{"formula": "free-standing (100) slab of antipolar orthorhombic (Pbca) ZrO₂ with 6 cation layers", "case": "indexed with a = 10.1 Å, b = 5.3 Å, c = 5.1 Å, (1×2) surface cell, unpassivated", "xc": "HSE06 on r2SCAN+rVV10 geometries", "remark": "this method missed its lab check; the k-mesh can miss a band edge", "ionization energy from the bulk VBM averaged over both surfaces [eV]": 8.53}
{"formula": "free-standing (101) slab of polar orthorhombic (Pca21) HfO₂ with 8 cation layers", "case": "c as the polar axis, biaxial strain of +3%, no adsorbates", "xc": "r2SCAN+rVV10", "remark": "not checked against measurements; it may have no barrier to the lower form; only metastable; the k-mesh can miss a band edge", "ionization potential of the positively poled surface [eV]": 5.04, "E_vac − E_VBM at the negative polar surface [eV]": 6.49, "electron affinity (positive polarization face) [eV]": 1.77, "electron affinity χ of the negatively poled surface [eV]": 3.22, "calculated energy gap (counting any surface states) [eV]": 3.3}
{"formula": "a free-standing (111) film of 2 cation layers cut from monoclinic (P21/c) Hf0.5Zr0.5O2", "case": "Hf and Zr in alternate planes, with 4 H2O taken up on each face per 49 Å² cell", "xc": "r2SCAN+rVV10", "remark": "the same calculation in HSE06 missed its lab check; sensitive to the arrangement of H; the k-mesh can miss a band edge", "ionization energy from the bulk VBM at the surface with the higher vacuum level [eV]": 6.51, "IP (bulk VBM, lower-vacuum-level side) [eV]": 6.35}